DFT results

r2SCAN+rVV10 predicts that initially bare Nb(110), after adsorbing 19.6 H per nm² (0.92 nm² cell) (remark: from a provisional projection) has a mean H-Nb ICOHP for added H bonded to 3 Nb of -1.72 eV and an avg. H-Nb bond order from ICOBI, added H on 3 Nb of 0.25.